DFT results

| Formula | Symmetry | System | Theory | Remark | Result |
|---|---|---|---|---|---|
| SiClCH2CHCH2 adsorbed on Co/Si-terminated CoSi2(110) | - | - | r2SCAN+rVV10//rev-vdW-DF2 | the same calculation in rev-vdW-DF2 missed its lab check; the surface itself rearranges | formation energy w.r.t. CH4(g) + SiH4(g) + HCl(g) + H2(g) 0.49 eV |
| F on O's site in amorphous In-Zn oxide (In:Zn = 1:1) | - | at an O site originally bonded to Zn at 1.97 Å, In at 2.17 Å, In at 2.17 Å, In at 2.22 Å, Fermi level at the conduction band minimum, against ½F2 and ½O2 | HSE | a learned potential made the glass; not checked against measurements; one site in one model | charged-state formation energy (q = +1) -1.99 eV |
| RuH(PF3) on Al/Ru-terminated RuAl(110) | - | - | optB88-vdW//rev-vdW-DF2 | the same calculation in rev-vdW-DF2 missed its lab check; a ligand is bound by another atom than usual | E_form using solid Ru and HF, PH3 and H2 gases as references -2.44 eV |
| SiH2Cl* on Si-terminated tetragonal WSi2(112) with Br* preadsorbed at 6.4 nm⁻² | - | periodic surface cell of 1.24 square nanometres | optB88-vdW//rev-vdW-DF2 | the same calculation in rev-vdW-DF2 missed its lab check on clean surfaces; the surface itself rearranges; the layer rearranges into a higher form than its reference, and a lower one may exist; the layer has a lower arrangement that the search missed | formation energy w.r.t. SiH4(g) + HCl(g) + H2(g) -1.10 eV; shift in adsorption energy vs. the clean surface (positive if weaker) 0.66 eV |
| tetragonal Al3Ru2 | I4/mmm | neutral v_Al | optB86b-vdW on r2SCAN geometries | not checked against measurements | defect formation energy with the Al chemical potential set to bulk Al 2.98 eV |
| O* on Si-terminated NiSi2(111) pre-covered with 15.6 Si nm⁻² | - | periodic surface cell of 1.15 square nanometres | RPBE//rev-vdW-DF2 | the same calculation in rev-vdW-DF2 missed its lab check on clean surfaces | formation energy with H2O(g) and H2(g) as reference states -0.26 eV; shift in adsorption energy vs. the clean surface (positive if weaker) -0.37 eV |
| SiH2CH3 on Si-terminated TaSi2(10-12) with 7.9 preadsorbed CH3 per nm² | - | periodic surface cell of 1.53 square nanometres | r2SCAN+rVV10//rev-vdW-DF2 | the same calculation in rev-vdW-DF2 missed its lab check on clean surfaces; the surface itself rearranges; the layer rearranges into a higher form than its reference, and a lower one may exist; an adsorbed state may be short-lived; the layer has a lower arrangement that the search missed | formation energy w.r.t. CH4(g) + SiH4(g) + H2(g) 0.38 eV; shift in adsorption energy vs. the clean surface (positive if weaker) 1.28 eV |
| near-interface H interstitial at HfO2 on GaAs(110) | - | 0.0 Å into the GaAs from interface 2, the lower (110) face of GaAs against HfO2, bonded to 1 H at charge +1, bonded to 1 Hf at charge -1, Fermi level at the VBM of GaAs, against H2 molecules | r²SCAN | one site in one model; not checked against measurements | ΔHf (q = -1) 1.38 eV |
| interstitial H close to the interface of a nitrided SiO2 layer on 4H-SiC(11-20) | - | 6.8 Å into the 4H-SiC from interface 2, bonded to 1 C at charge +1, bonded to 4 Si at charge -1, Fermi level at the VBM of 4H-SiC, against H2 molecules | HSE | one site in one model; its depth differs with its charge; not checked against measurements | ΔHf (q = -1) 4.23 eV |
| Si vacancy defect near the (111) Si/Si3N4 interface | - | Si side of interface 1, depth 3.7 Å, site with 4 Si neighbors, EF = E_VBM of Si, Si reference | HISS | one site in one model; the defect moves or rebonds away from this site; not checked against measurements | ΔHf (q = +1) 2.56 eV; ΔHf (q = 0) 2.00 eV; ΔHf (q = -1) 3.10 eV; ΔHf (q = -2) 4.84 eV |
| a-In-Ga-O (In:Ga = 1:5) containing an F_i defect | - | site where it relaxes to a fluoride ion in charge state -1, F coordinated to two Ga atoms at 2.08 and 2.09 Å, EF at the CBM, relative to ½F2 | DD-PBE0 | a learned potential made the glass; not checked against measurements; one site in one model; includes a lasting rearrangement of the glass | charged-state formation energy (q = -1) -3.98 eV |
| CHOH adsorbed on Ir(211) precovered with 1.6 (MeCp) per nm² | - | 1.82 nm² cell | optB88-vdW//rev-vdW-DF2 | the same calculation in rev-vdW-DF2 missed its lab check on clean surfaces | formation energy w.r.t. CH4(g) + H2O(g) + H2(g) 0.44 eV |
| dmap adsorbed on Al/Cu-terminated η2-CuAl(001) (axes b < c < a) | - | dmap: 1-dimethylamino-2-propoxide | optB88-vdW//rev-vdW-DF2 | the same calculation in rev-vdW-DF2 missed its lab check | formation energy w.r.t. CH4(g) + H2O(g) + NH3(g) + H2(g) 1.89 eV |
| interstitial C near the interface of amorphous Al2O3 on amorphous InGa3Zn2O8 | - | 0.8 Å into the amorphous InGa3Zn2O8 from interface 2, bonded to 1 Ga + 2 O at charge +2, bonded to 1 Ga + 1 In + 1 O at charge 0, Fermi level at the VBM of amorphous InGa3Zn2O8, against graphite | HSE | one site in one model; not checked against measurements | ΔHf (q = +1) 0.35 eV; ΔHf (q = 0) 3.29 eV |
| an O vacancy near the interface of Al2SiO5 on GaN(0001) | - | 0.8 Å into the amorphous Al2SiO5 from interface 1, the Ga face, (0001), of GaN against Al2SiO5, at a site bonded to 2 Al + 1 Ga, Fermi level at the VBM of GaN, against O2 molecules | HISS | one site in one model; a lower structure may be missing; not checked against measurements | ΔHf (q = +2) -0.58 eV |
| interstitial H near the interface of Al2O3 on Si(001) | - | 0.2 Å into the amorphous Al2O3 from interface 1, the upper (001) face of Si against Al2O3, bonded to 1 O at charge +1, bonded to 1 Si at charge -1, Fermi level at the VBM of Si, against H2 molecules | HSE | one site in one model; not checked against measurements | ΔHf (q = -1) 1.19 eV |